Calculated properties

Al2 Co1 (P-3m1, no. 164) was studied in PBEsol, where its volume per atom equals 12.7 A^3/atom.